Simulation summary

[r²SCAN, with HSE06's ε∞] tetragonal gadolinium niobate: static dielectric constant ε0 = 18.0
[r²SCAN+D4] Ta4TeSe (space group P4mm, no. 99): K0 = 69 GPa
[HSEsol] Pb7Ga16CrTe16Se16 (space group C2, no. 5) (remark: the magnetic order is undecided): net magnetization = 0.07 μB per atom
[r²SCAN] HfZrIr intermetallic (space group Fmmm, no. 69), (111)-oriented surface (remark: on (111), O next to Zr, H to Ir and Zr): r2SCAN activation energy for dissociation of adsorbed H2O = 0.17 eV, r2SCAN TS energy for H2O dissociation relative to the gas-phase molecule and clean surface = -0.937 eV
[r²SCAN] double perovskite Ca2AlNbO6(11-1) slab: specific surface energy = 1.41 J/m2
[PBE0] Ca4Al2Si2O11 (space group C2): theoretical band-gap energy = 7.35 eV
[r²SCAN] In5As3S3 (space group Cm, no. 8): r2SCAN electronic dielectric constant = 8.11
[r²SCAN] mercury cadmium platinum oxide Hg8Cd7PtO16 (space group C2/m, no. 12): net magnetization = 0.00 μB per atom
[r²SCAN+rVV10] cadmium bismuth antimonide Cd3Bi4Sb2 (space group P-1, no. 2): enthalpy of formation = 0.07 eV/atom
[r²SCAN+rVV10] Ag2CdSiS4(001) slab (space group I-42m, no. 121): electron affinity (semilocal DFT) = 3.85 eV, E_vac − E_VBM (semilocal DFT) = 5.25 eV
[r²SCAN] barium zinc fluoride (BaZnF4) (space group Cmc2_1, no. 36): K0 = 62 GPa
[r²SCAN] Fe3Ni4 (space group I4/mmm), (107) surface: specific surface energy = 2.28 J/m2